First-principles data

the Pd2Si (11-21)/YMg (111) interface was studied in r²SCAN+rVV10, where its work of separation W_sep equals 2.93 J/m^2, its shortest nearest-neighbor distance across the interface equals 2.76 Å and its contact potential difference V_CPD equals 2.30 eV.

the Hf (0001)–Si-terminated CoSi (111) (FeSi type) interface was studied in r²SCAN+rVV10 (remark: this method failed its lab check), where its work of separation W_sep equals 4.54 J/m^2, its work of adhesion (capped at twice the metal surface energy) equals 4.33 J/m^2 and its equilibrium wetting angle θ_eq equals 0 deg.

the AlInN2 (100) [wurtzite (11-20)]/InN (10-10) interface was studied in r²SCAN+rVV10, where its work of separation W_sep equals 1.78 J/m^2, its shortest nearest-neighbor distance across the interface equals 1.91 Å and its interface dipole (ID) equals 0.06 eV.

the LuRh2 (110)/In2O3 (110) interface was studied in r²SCAN+rVV10 (remark: this method failed a lab check: work of separation), where its work of separation W_sep equals 3.72 J/m^2.

Within r²SCAN+rVV10, the SrNbO3 (101)/Ir (100) interface is found to have a work of separation W_sep of 3.33 J/m^2, a shortest nearest-neighbor distance across the interface of 2.14 Å and a contact potential difference V_CPD of -3.55 eV.

Within r²SCAN+rVV10, Au(111) on MgCO3(10−14) (calcite structure) (remark: this method failed a lab check: a work of adhesion's change between two substrates) is found to have a work of separation W_sep of 0.45 J/m^2, a work of adhesion (capped at twice the metal surface energy) of 0.45 J/m^2 and an equilibrium wetting angle θ_eq of 129 deg.

Within r²SCAN+rVV10, the ZnAl2S4 (110)/HfGeTe4 (010) interface is found to have a work of separation W_sep of 0.16 J/m^2, a shortest nearest-neighbor distance across the interface of 3.36 Å and an interface dipole (ID) of -0.05 eV.

Within r²SCAN+rVV10, C2/m Al2O3(100) on I-42d CuBS2(110) is found to have a work of separation W_sep of 0.30 J/m^2, a shortest nearest-neighbor distance across the interface of 2.87 Å and an interface dipole (ID) of 0.31 eV.

Within r²SCAN+rVV10, the Ti3AlN (110)/ZnSe (110) interface (remark: this method failed a lab check: work of separation) is found to have a work of separation W_sep of 2.65 J/m^2.

Within r²SCAN+rVV10, the Rb2O (111)/ZnSiAs2 (110) interface is found to have a work of separation W_sep of 0.41 J/m^2, a shortest nearest-neighbor distance across the interface of 3.43 Å and an interface dipole (ID) of -2.83 eV.

the CuAu (101)–ZrO2 (210) (polar orthorhombic hafnia structure) interface was studied in r²SCAN+rVV10 (remark: this method failed a lab check: a work of adhesion's change between two substrates), where its work of separation W_sep equals 1.01 J/m^2, its work of adhesion (capped at twice the metal surface energy) equals 1.01 J/m^2 and its equilibrium wetting angle θ_eq equals 106 deg.

the Mg3NF3 (100)/InSe (0001) [P63/mmc] interface was studied in r²SCAN+rVV10, where its work of separation W_sep equals 0.29 J/m^2, its shortest nearest-neighbor distance across the interface equals 3.17 Å and its interface dipole (ID) equals -0.33 eV.

Within r²SCAN+rVV10, C2/c Ta6S(001) on P42/mnm MgF2(101) (remark: this method failed a lab check: work of separation) is found to have a work of separation W_sep of 0.92 J/m^2.

the Pd (111)–ZrO2 (001) (tetragonal zirconia structure) interface was studied in r²SCAN+rVV10 (remark: this method failed a lab check: a work of adhesion's change between two substrates), where its work of separation W_sep equals 1.22 J/m^2, its work of adhesion (capped at twice the metal surface energy) equals 1.22 J/m^2 and its equilibrium wetting angle θ_eq equals 111 deg.

Within r²SCAN+rVV10, the LaCuOSe (100)/CsH (111) interface is found to have a work of separation W_sep of 0.56 J/m^2, a shortest nearest-neighbor distance across the interface of 2.51 Å and an interface dipole (ID) of 1.88 eV.

the hexagonal Co (10-11)/AgInSe2 (110) interface was studied in r²SCAN+rVV10 (remark: this method failed a lab check: work of separation), where its work of separation W_sep equals 1.75 J/m^2.

the BaF2 (111)/SiS2 (100) interface was studied in r²SCAN+rVV10, where its work of separation W_sep equals 0.15 J/m^2, its shortest nearest-neighbor distance across the interface equals 3.12 Å and its interface dipole (ID) equals 0.13 eV.

the Ti5Si3 (10-10)/SnSe (100) [Pnma] interface was studied in r²SCAN+rVV10 (remark: this method failed a lab check: work of separation), where its work of separation W_sep equals 2.29 J/m^2.

the Sb (0001)/Ge2Sb2Te5 (0001) interface was studied in r²SCAN+rVV10 (remark: this method failed a lab check: work of separation), where its work of separation W_sep equals 0.40 J/m^2.

Within r²SCAN+rVV10, Fm-3m Ni(111) on P63/mmc Li3As(0001) (remark: this method failed a lab check: work of separation) is found to have a work of separation W_sep of 1.25 J/m^2.

the Co2FeAl (110)/BP (110) interface was studied in r²SCAN+rVV10 (remark: this method failed a lab check: work of separation), where its work of separation W_sep equals 2.94 J/m^2.

Within r²SCAN+rVV10, the Cu (111)–LaAlO3 (10−10) (rhombohedral perovskite type) interface (remark: this method failed a lab check: a work of adhesion's change between two substrates) is found to have a work of separation W_sep of 0.96 J/m^2, a work of adhesion (capped at twice the metal surface energy) of 0.96 J/m^2 and an equilibrium wetting angle θ_eq of 119 deg.

the RbPrSe2 (10-14)/ScNiBi (110) interface was studied in r²SCAN+rVV10, where its work of separation W_sep equals 0.70 J/m^2, its shortest nearest-neighbor distance across the interface equals 2.71 Å and its interface dipole (ID) equals -0.69 eV.

the Ca3SnO (110)/MgSe (100) interface was studied in r²SCAN+rVV10, where its work of separation W_sep equals 0.68 J/m^2, its shortest nearest-neighbor distance across the interface equals 2.78 Å and its interface dipole (ID) equals -0.33 eV.

Within r²SCAN+rVV10, the Ga (010)–TiO2 (101) (anatase structure) interface (remark: this method failed a lab check: a work of adhesion's change between two substrates) is found to have a work of separation W_sep of 0.69 J/m^2, a work of adhesion (capped at twice the metal surface energy) of 0.69 J/m^2 and an equilibrium wetting angle θ_eq of 119 deg.

Within r²SCAN+rVV10, the Cu (111)–WSi2 (001) (molybdenum disilicide type) interface is found to have a work of separation W_sep of 3.34 J/m^2, a work of adhesion (capped at twice the metal surface energy) of 3.34 J/m^2, an equilibrium wetting angle θ_eq of 37 deg and an interfacial separation of 1.87 Å.

Within r²SCAN+rVV10, the InGaO3 (11-20)/ZnIn2Se4 (100) interface is found to have a work of separation W_sep of 0.36 J/m^2, a shortest nearest-neighbor distance across the interface of 2.78 Å and an interface dipole (ID) of 0.23 eV.

Fm-3m RbF(100) on Pmc21 InGaN2(100) [wurtzite (11-20)] was studied in r²SCAN+rVV10, where its work of separation W_sep equals 0.98 J/m^2, its shortest nearest-neighbor distance across the interface equals 2.37 Å and its interface dipole (ID) equals -2.88 eV.

Within r²SCAN+rVV10, the hexagonal Si3N4 (11-20)/ZnTe (110) interface is found to have a work of separation W_sep of 1.17 J/m^2, a shortest nearest-neighbor distance across the interface of 1.94 Å and an interface dipole (ID) of 1.89 eV.

the Au (111)–MgTiO3 (10−14) (ilmenite type) interface was studied in r²SCAN+rVV10 (remark: this method failed a lab check: a work of adhesion's change between two substrates), where its work of separation W_sep equals 0.68 J/m^2, its work of adhesion (capped at twice the metal surface energy) equals 0.68 J/m^2 and its equilibrium wetting angle θ_eq equals 117 deg.

Within r²SCAN+rVV10, the Zr5Al3C (10-10)/Ca3WO6 (010) interface (remark: this method failed a lab check: work of separation) is found to have a work of separation W_sep of 2.08 J/m^2.

P-3m1 Ge2Sb2Te5(0001) on P42/mnm GeO2(100) was studied in r²SCAN+rVV10, where its work of separation W_sep equals 0.25 J/m^2, its shortest nearest-neighbor distance across the interface equals 3.25 Å and its interface dipole (ID) equals -0.85 eV.